Within MACE-MPA-0 (machine-learned potential), a neutral Cd interstitial in ZnCdIn4O8 (F-43m) (28-atom cell, from the pure elements) is found to have an energy of formation of 2.8 eV.